DFT results

According to RPBE//r²SCAN+rVV10, the ligand transfer Cl* + Htfac → tfac* + HCl (tfac = trifluoroacetylacetonate), which hands tfac to a top Hf atom (originally bonded to 4 O and 3 Cl) on surface-chlorinated monoclinic HfO2(-111) (Cl coverage: 9.2 atoms/nm²) (lateral cell area of 1.31 nm²) (remark: not checked against measurements; includes the strain of a crowded layer) has a reactant adsorption energy before reaction (negative means binding) of 0.28 eV.
According to rev-vdW-DF2, the reaction acac* → CH3CCHC(CH3)O* + O* on Al/Cu-terminated η2-CuAl(001) (axes b < c < a) (acac: acetylacetonate) (remark: this method missed its lab check) has an intrinsic activation energy of the surface step, from the adsorbed reactant of 0.29 eV.